SnFeGe [No. 46] (ferromagnetic (001) planes stacked antiferromagnetically) was studied in DFT-PBEsol, where its DOS within ~0.4 eV of E_F equals 0.428 states/eV per atom and its maximum atom-resolved spin moment equals 1.695 μ_B. Within DFT (LDA), HfV₃Si₈ [No. 38] is found to have a DOS within ~0.4 eV of E_F of 0.542 states/eV per atom. Within DFT (LDA), HfZr₃Se₈ [No. 65] is found to have a DOS within ~0.4 eV of E_F of 0.677 states/eV per atom. Within DFT (LDA), W3HfSe5Te3 [Pm] is found to have a DOS within ~0.4 eV of E_F of 0.353 states/eV per atom.